Compound	Method	Closest Al(ads)–Ni(surf) contact [angstrom]	Shortest Al_ads–Al_surf distance [angstrom]	Closest Cl(ads)–Al(surf) contact [angstrom]	Aluminum–carbon bond length in the adsorbate [angstrom]	C–C bond distance in the adsorbate [angstrom]	Aluminum–chlorine bond length in the adsorbate [angstrom]
Al(C2H5)Cl2 on Al/Ni-terminated NiAl(110)	rev-vdW-DF2	2.37	3.10	2.45	1.97	1.53	2.31